| Formula | Case | Functional | Remark | Second-order elastic constant C44 [GPa] | Second-order elastic constant C55 [GPa] | Second-order elastic constant C66 [GPa] |
|---|---|---|---|---|---|---|
| polar orthorhombic (Pca21) Hf0.5Zr0.5O2 with Ca on 3.12% of the cation sites and W on 3.12% of the cation sites | stress-free, one Hf15Zr15CaWO64 SQS, monodomain, 1 = long axis, 3 = polarization direction with fluorite as the nonpolar reference | DFT-PBEsol | not checked against measurements | 83 | 83 | 121 |
| polar orthorhombic (Pca21) Hf0.5Zr0.5O2 with La on 6.25% of the cation sites and W on 3.12% of the cation sites | stress-free, one Zr15Hf14La2WO64 SQS, monodomain, 1 = long axis, 3 = polarization direction with fluorite as the nonpolar reference | r2SCAN+rVV10 | not checked against measurements | 87 | 81 | 117 |